DFT results

Formula & Symmetry & Functional & Result \\
\hline
orthorhombic calcium indium sulfide & Imma & r²SCAN & m$_h$* (∥ a) 0.35 m₀; m*$_h$,∥c 2.4 m₀; hole eff. mass (b direction) 5.8 m₀ \\
orthorhombic CrVO$_5$ & Pnma & r²SCAN+U & hole eff. mass (b direction) 18 m₀; m$_h$* (∥ a) 32 m₀; m*$_h$,∥c 35 m₀ \\
Be3(PO4)2 & C2/c & r²SCAN & hole mass 2° off [10$\bar{1}$] 3.9 m₀; hole eff. mass (b direction) 14 m₀; hole mass 24° off the bc-plane normal 15 m₀ \\
monoclinic Tl$_2$Cu$_2$MnBr$_6$ & C2/m & r²SCAN+U+rVV10 & hole eff. mass (b direction) 1.1 m₀; effective hole mass along a direction 6° from the a axis 2.8 m₀; effective hole mass along a direction tilted 6° from the normal to the a–b plane 14 m₀ \\
trigonal Ba$_2$Cd$_2$O$_2$SeS & P3m1 & r²SCAN+rVV10 & ab-plane hole mass 0.76 m₀; m*$_h$,∥c 33 m₀ \\
K3PrAc2Se6 & C2/m & r²SCAN+rVV10 & hole mass 18° off [10$\bar{1}$] 2.8 m₀; effective mass of holes in the plane normal to that direction 1.2 m₀ \\
Bi1 Fr1 O3 & R-3 & r²SCAN & ab-plane hole mass 12 m₀; m*$_h$,∥c 13 m₀ \\
tetragonal FeAs$_2$O$_4$ & P4$_2$/mbc & r²SCAN+U & m*$_h$,∥c 32 m₀ \\
monoclinic Ag$_2$SiS$_3$ & Cc & r²SCAN & effective hole mass along a direction 11° from the a axis 1.6 m₀; effective hole mass along a direction tilted 11° from the normal to the a–b plane 2.7 m₀; hole eff. mass (b direction) 3.1 m₀ \\
monoclinic C$_7$H$_5$N$_4$Tl & C2/c & r²SCAN+rVV10 & m*$_h$,∥c 0.89 m₀; hole eff. mass (b direction) 4.9 m₀ \\
monoclinic NH$_4$Eu(SO$_4$)$_2$ & P2$_1$/c & r²SCAN+rVV10 & effective hole mass along a direction tilted 2° from the normal to the a–b plane 8.8 m₀; hole eff. mass (b direction) 20 m₀; effective hole mass along a direction 2° from the a axis 47 m₀ \\
monoclinic Mo(PO$_4$)F & C2/m & r²SCAN+U & hole eff. mass (b direction) 1.3 m₀; effective hole mass along a direction tilted 4° from the normal to the a–b plane 18 m₀ \\
rhombohedral AgAlSiO$_4$ & R3c & r²SCAN & ab-plane hole mass 34 m₀; m*$_h$,∥c 3.3 m₀ \\
Li2Sn(BO3)2 & P-3 & r²SCAN+rVV10 & ab-plane hole mass 3.6 m₀ \\
Dy2(SO3)2(SO4)·2H2O & C2/c & r²SCAN & effective hole mass along a direction 9° from the a axis 4.4 m₀; effective hole mass along a direction tilted 9° from the normal to the a–b plane 4.9 m₀; hole eff. mass (b direction) 25 m₀ \\
monoclinic Sr$_2$(CN$_2$)Cl$_2$ & C2/m & r²SCAN & m$_h$* (∥ a) 1.5 m₀; hole eff. mass (b direction) 8.3 m₀; m$_h$* (⊥ ab plane) 43 m₀ \\